Crystal  Symmetry  Case  Functional  Remark  Result
rhombohedral scandium titanium carbide ScTiC2  R-3m  +2% uniaxial strain parallel to [0001]  PBEsol  -  electronic density of states near the Fermi level (within about 0.2 eV) 0.425 states/eV per atom; average Fermi velocity 5.588 10⁵ m/s; total energy per atom referenced to zero strain 3.377 meV/atom; axial stress under uniaxial loading (tensile positive) 5.475 GPa
orthorhombic Nb2AsP  Imm2  -  PBEsol  doubtful  electronic density of states near the Fermi level (within about 0.2 eV) 0.172 states/eV per atom
HfTe2  P-3m1  -  r²SCAN+rVV10  -  electronic density of states near the Fermi level (within about 0.2 eV) 0.142 states/eV per atom
CoNi2Cu2  R3m  +1.5% biaxial strain in the (0001) plane, other dimensions held  r2SCAN  -  electronic density of states near the Fermi level (within about 0.2 eV) 0.815 states/eV per atom; degree of spin polarisation around EF -60.29 %; maximum atom-resolved spin moment 2.012 μ_B; total energy per atom referenced to zero strain 7.169 meV/atom; ⟨σ∥⟩ (tension positive) 6.691 GPa
orthorhombic Ni3Pd intermetallic  Pmm2  -  WC  -  electronic density of states near the Fermi level (within about 0.2 eV) 1.905 states/eV per atom; average Fermi velocity 1.802 10⁵ m/s; degree of spin polarisation around EF -81.46 %; maximum atom-resolved spin moment 0.737 μ_B
hexagonal Hf3P2S3  P-62m  -  MS2  -  electronic density of states near the Fermi level (within about 0.2 eV) 0.126 states/eV per atom
HfTa2C3  P-3m1  -  LAK  -  electronic density of states near the Fermi level (within about 0.2 eV) 0.238 states/eV per atom
HfCoNiSi2  I-4m2  +2.4% biaxial strain in the (001) plane  PBEsol  -  electronic density of states near the Fermi level (within about 0.2 eV) 0.825 states/eV per atom; total energy per atom referenced to zero strain 11.03 meV/atom; ⟨σ∥⟩ (tension positive) 5.300 GPa
rhombohedral IrCo3 intermetallic  R-3m  -  PBEsol  doubtful  electronic density of states near the Fermi level (within about 0.2 eV) 1.383 states/eV per atom
tetragonal titanium tantalum oxide TiTaO4  P-4m2  under 4.5 GPa  rSCAN  -  electronic density of states near the Fermi level (within about 0.2 eV) 0.442 states/eV per atom; degree of spin polarisation around EF 81.04 %; maximum atom-resolved spin moment 0.762 μ_B
orthorhombic vanadium tungsten nitride VWN2  Pmm2  -2.4% uniaxial deformation along [001], cell otherwise fixed  PBE+rVV10L  -  electronic density of states near the Fermi level (within about 0.2 eV) 0.464 states/eV per atom; average Fermi velocity 4.056 10⁵ m/s; total energy per atom referenced to zero strain 11.77 meV/atom; axial stress under uniaxial loading (tensile positive) -16.86 GPa
Ti5Nb  Pmm2  -2% biaxial strain in the (001) plane  PBEsol  -  electronic density of states near the Fermi level (within about 0.2 eV) 1.170 states/eV per atom; total energy per atom referenced to zero strain 11.51 meV/atom; ⟨σ∥⟩ (tension positive) -4.970 GPa
orthorhombic vanadium pentoxide (V2O5)  Cmmm  at the lattice parameters of Ta2O5  PBEsol  -  electronic density of states near the Fermi level (within about 0.2 eV) 0.324 states/eV per atom
orthorhombic zirconium titanium niobium nitride Zr2Ti2NbN5  Immm  +1.5% (100) biaxial strain  vdW-DF-cx  -  electronic density of states near the Fermi level (within about 0.2 eV) 0.395 states/eV per atom; ⟨σ∥⟩ (tension positive) 7.713 GPa
cubic NaSn3 intermetallic  Pm-3m  -  r2SCAN  -  electronic density of states near the Fermi level (within about 0.2 eV) 0.426 states/eV per atom
hexagonal tin silicide Sn3Si  P-6m2  -  r2SCAN  -  electronic density of states near the Fermi level (within about 0.2 eV) 0.083 states/eV per atom